r2SCAN meta-GGA predicts that Ti2RuPt5 [Pbam] has a worst-axis ρ0λ of 15.7 ×10⁻¹⁶ Ω m².

r2SCAN+U gives Cs2Fe(SO4)2·2H2O [P-1] a formation energy from the elements of -1.66 eV per atom.